First-principles data

Task: estimate the r²SCAN result for CsErZnSe3 (Cmcm).
Answer: density 5.55 g/cm³ and energy above competing phases -37 meV/atom
When it is measured, the density is 5.66 g/cm³ (orthorhombic, 153 K, X-ray density from lattice parameters).

Task: estimate the HSE result for CaCdSi2P4 (I-4).
Answer: calculated band gap 1.41 eV

Task: estimate the r2SCAN+rVV10 result for Sc4As3Te (Cmmm).
Answer: density 5.15 g/cm³, energy above competing phases 36 meV/atom, cohesive energy 5.13 eV/atom and states at Fermi level 0.26 per eV per atom

Task: estimate the r²SCAN result for the (10-11) surface of AgSn2P (R-3m).
Answer: surface energy 0.53 J/m²